Computed values

| Formula | Space group | Case | Method | Formation energy from the elements [eV per atom] |
|---|---|---|---|---|
| GaSbSe₃ | P2₁/c, no. 14 | no spin | r2SCAN+rVV10 | -0.38 |
| Mg₅I₂O₁₂ | R3̄, no. 148 | - | r2SCAN | -1.76 |